First-principles data

Task: estimate the HSE06-D3(BJ)//r2SCAN+rVV10 result for the etch step (*O)3Si(CH3) + HF(g) → (*O)2SiF(CH3) + *OH (HF breaking the Si-O back bond) on α-cristobalite SiO2(101) with 4.9 × 10¹⁴ Si-CH3 cm⁻² (in-plane cell area of 1.63 nm²) (remark: the saddle covers only a later part of the step).
Answer: computed gap of the thin slab with its surface states (at the transition state) 7.01 eV